[LDA] Cu₅AgNi (I4mm, #107), (100) slab, 6.6 Å slab: mean density of states in a window of roughly ±0.2 eV centred on EF = 0.528 states/eV per atom
[r²SCAN] Mg₈Ca (I4/mmm, #139), Li replacing Mg (next to 1 Ca and 11 Mg), 1 in every 24 substituted: cell length a = 9.655 Å, c = 4.695 Å, mean distance between the dopant and its 12 nearest neighbours = 3.217 Å, lattice volume change on a per-atom basis = -0.425 %
[rVV10] CdK₂SiTe₄, film, in (100) orientation,, approximately 13 Å thick, indexed in the unit cell of the ordered structure: electron affinity χ = 4.1 eV
[r2SCAN+D3(BJ)] Hf₂S₂SeTe (Pm, #6), freestanding sheet, 1L nanosheet: E_f = -1.5 eV/atom
[SevenNet-l3i5 (machine-learned potential)] MgSr₄Ba₅ (P4/mmm, #123): GH = 5.57 GPa, Hill Young's modulus EH = 14.45 GPa, elastic stiffness c11 = 18.42 GPa, elastic stiffness c12 = 4.82 GPa, elastic stiffness c13 = 11.39 GPa, elastic stiffness c33 = 17.29 GPa
[GGA-PBEsol] Pd₂V (Immm, #71): mean density of states in a window of roughly ±0.2 eV centred on EF = 0.814 states/eV per atom, average band velocity magnitude at EF = 4.071 10⁵ m/s
[r2SCAN+D3(BJ)-ATM] RuTi₆Si₁₁ (P1, #1), well-separated dopants: mean density of states in a window of roughly ±0.4 eV centred on EF = 0.452 states/eV per atom, pair binding energy (negative = bound) = -0.245 eV
[rVV10] PtSeTe (P3m1, #156), Fe replacing Pt (site 2 of 4), with 25% iron: mean density of states in a window of roughly ±0.4 eV centred on EF = 0.560 states/eV per atom, spin polarisation in the vicinity of the Fermi level = -29.76 %, total spin moment per cell = 1.436 μB, maximum spin magnetic moment on a single atom = 1.567 μB
[SCAN+rVV10] AgLa₅S₈ (I4̄, #82), neutral Ag-on-La antisite defect (site 2 of 2), 28-atom simulation cell, with respect to the elemental phases (remark: doubtful: it includes the strain energy of another functional's geometry): formation energy E_f = 7.1 eV
[optB88-vdW] MoW₇N₈ (P2, #3), neutral N vacancy (site 3 of 3), supercell size: 32 atoms: mean density of states in a window of roughly ±0.4 eV centred on EF = 0.465 states/eV per atom
[HSE] WMoNi2 (P4/mmm), Ta substituting for W, 1 in 8: mean density of states in a window of roughly ±0.4 eV centred on EF = 0.628 states/eV per atom
[r²SCAN] Ni₄CaSb₂ (P4₂/mnm, #136), (001) slab, 9.8 Å slab: work function φ = 4.1 eV
[r²SCAN] Mn₃Nb₂Ge (P6₃/mmc, #194): mean density of states in a window of roughly ±0.4 eV centred on EF = 0.840 states/eV per atom, spin polarisation in the vicinity of the Fermi level = 4.26 %, GH = 101.9 GPa, Hill Young's modulus EH = 243.3 GPa, elastic stiffness c11 = 285.7 GPa, elastic stiffness c12 = 29.95 GPa
[r²SCAN] BaCaLa (P4/nmm): cell length a = 4.028 Å, c = 17.71 Å, ρ = 3.655 g cm⁻³, mean nearest-neighbor separation = 3.856 Å, minimum interatomic distance = 3.628 Å
[r²SCAN] Pd₂Pt₃Mg₂ (C2/m, #12), Fe replacing Pt (next to 3 Mg, 5 Pd and 4 Pt), 1 in every 12 substituted: mean density of states in a window of roughly ±0.4 eV centred on EF = 0.529 states/eV per atom, spin polarisation in the vicinity of the Fermi level = -11.63 %, total spin moment per cell = 4.282 μB, maximum spin magnetic moment on a single atom = 3.497 μB
[PBEsol+DMFT] Au₉MnMg₂ (P4/mmm, #123), neutral Mg-on-Au antisite defect (site 1 of 4), supercell size: 24 atoms (remark: doubtful: differences from other cells or methods may come from unequal k-meshes, smearings or other settings): largest lasting magnetic moment of any d shell in the paramagnetic regime = 3.714 μB, largest instantaneous d-shell moment m_inst = 3.785 μB
[GGA-PBEsol] Mn4Al13Si4 (I-4m2), Fe substituting for Mn, 1 in 8: mean density of states in a window of roughly ±0.4 eV centred on EF = 0.462 states/eV per atom, spin polarisation in the vicinity of the Fermi level = 4.60 %, total spin moment per cell = 3.088 μB, maximum spin magnetic moment on a single atom = 0.506 μB
[r²SCAN] RhIrMnHf (F4̄3m, #216), neutral Hf-on-Rh antisite defect, supercell size: 32 atoms: mean density of states in a window of roughly ±0.4 eV centred on EF = 0.397 states/eV per atom, spin polarisation in the vicinity of the Fermi level = 4.77 %, total spin moment per cell = 36.48 μB, maximum spin magnetic moment on a single atom = 4.116 μB
[MVS] PdIrSi₂ (Pmc2₁, #26), (010) slab, 12.1 Å slab (remark: doubtful): work function φ = 4.3 eV
[PET-OMat-S (machine-learned potential)] ZnRh₃W₂ (P4/mmm, #123), neutral Zn-on-Rh antisite defect (next to 4 Rh, 4 W and 4 Zn), 24-atom simulation cell, with respect to the elemental phases: formation energy E_f = 0.9 eV
[optB86b-vdW] Pt₃RhNb (Cmcm, #63), (001) slab, 7.7 Å slab (remark: doubtful: it includes the strain energy of another functional's geometry): surface energy σ = 2.7 J m⁻²
[vdW-DF3-opt2] Co₃Si (P6₃/mmc, #194), Cd replacing Co, 1 in every 18 substituted: mean density of states in a window of roughly ±0.4 eV centred on EF = 1.288 states/eV per atom
[GGA-PBEsol] SnSiC₂ (R3m, #160), Bi replacing Sn, 1 in every 7 substituted: mean density of states in a window of roughly ±0.4 eV centred on EF = 0.141 states/eV per atom
[r²SCAN] In₃PtMg₁₂ (P4/mmm, #123), Hg replacing In (site 2 of 2), 1 in every 6 substituted: mean density of states in a window of roughly ±0.4 eV centred on EF = 0.385 states/eV per atom
[GGA-PBEsol] Mo₆Nb₅Ta (Immm, #71): calculated electronic band gap = 0.0 eV
[GGA-PBEsol] CuLiPd₂Sr₄As₄ (Imm2, #44): E_f = -0.9 eV/atom
[r²SCAN] rhombohedral vanadium trioxide, Pt replacing vanadium, 1 in every 16 substituted: substitution energy = 6.4 eV
[r2SCAN+D3(BJ)] AGS (Pmn2₁, #31), (010) slab, 15.8 Å slab: electron affinity χ = 4.9 eV
[BEEF-vdW] PtCo₂Fe (P4/mmm, #123), neutral Co-on-Pt antisite defect, 32-atom simulation cell, with respect to the elemental phases (remark: doubtful: it includes the strain energy of another functional's geometry): formation energy E_f = 0.5 eV
[r²SCAN] GaInCo₄Y₄ (C2, #5): bulk modulus = 80 GPa
[HSE] Cd₆S₅Se (R3, #146), neutral S vacancy (site 3 of 3), 24-atom simulation cell, with respect to the elemental phases: formation energy E_f = 3.2 eV
[r²SCAN] NiCaSb₂ (P4/nmm, #129), (100) slab, 8.6 Å slab (remark: doubtful): mean density of states in a window of roughly ±0.2 eV centred on EF = 0.331 states/eV per atom